DFT results

At the HSE06 level, the (11-20) surface of InTeS2 in R-3m (5.7 Å film) (remark: doubtful: it includes the strain energy of another functional's geometry) shows a surface energy σ of 0.32 J m-2. At the r2SCAN+rVV10 level, the (101) surface of Sc5Si3 in I4/mcm (slab thickness = 11.9 Å) shows a surface energy σ of 1.53 J m-2. According to PBEsol, the (110) surface of TaNaN2 in I-42d (slab thickness = 15.0 Å) has a surface energy σ of 1.95 J m-2. At the SevenNet-l3i5 (machine-learned potential) level, the (101) surface of Ir5Sc4Y in P4/mmm (slab thickness = 9.5 Å) shows a surface energy σ of 1.78 J m-2. At the HSE06 level, the (11-20) surface of Zn3CdSe2Te2 in R3m (slab thickness = 6.3 Å) shows a surface energy σ of 0.30 J m-2. At the r²SCAN level, the (110) surface of GaFe4Ti3 in P4/mmm (slab thickness = 10.3 Å) (remark: doubtful: it includes the strain energy of another functional's geometry) shows a surface energy σ of 2.16 J m-2. According to vdW-DF2, the (110) surface of MgCN2 in I-42d (slab thickness = 9.5 Å) (remark: doubtful: it includes the strain energy of another functional's geometry) has a surface energy σ of 0.59 J m-2. According to r2SCAN+SOC, the (101) surface of HfSb2 in I4/mcm (slab thickness = 11.3 Å) (remark: doubtful: it includes the strain energy of another functional's geometry) has a surface energy σ of 1.01 J m-2. At the r2SCAN+SOC level, the (100) surface of W4Ta in I4/m (slab thickness = 17.8 Å) (remark: doubtful: it includes the strain energy of another functional's geometry) shows a surface energy σ of 3.89 J m-2. According to r2SCAN+SOC, the (110) surface of Mo8W2Ta in C2/m (slab thickness = 8.3 Å) (remark: doubtful: it includes the strain energy of another functional's geometry) has a surface energy σ of 3.44 J m-2. According to HSE06, the (0001) surface of Pd3Pt3Mo in P63/m (slab thickness = 4.5 Å) (remark: doubtful: it includes the strain energy of another functional's geometry) has a surface energy σ of 1.81 J m-2. According to MACE-MPA-0 (machine-learned potential), the (010) surface of Cu3NiPt in Imm2 (slab thickness = 5.3 Å) has a surface energy σ of 1.62 J m-2. According to SOGGA, the (010) surface of InPt2Y in P21/m (slab thickness = 6.5 Å) (remark: doubtful: it includes the strain energy of another functional's geometry) has a surface energy σ of 1.56 J m-2. At the TM level, the (100) surface of TlSe-type GaInSe2 in I4/mcm (slab thickness = 8.1 Å) (remark: doubtful: it includes the strain energy of another functional's geometry) shows a surface energy σ of 0.20 J m-2. According to HISS, the (100) surface of Zn3Mg2S5 in I-4m2 (slab thickness = 5.8 Å) (remark: doubtful: it includes the strain energy of another functional's geometry) has a surface energy σ of 0.61 J m-2. At the r²SCAN level, the (010) surface of AlYN2 in Pna21 (slab thickness = 14.0 Å) shows a surface energy σ of 1.56 J m-2.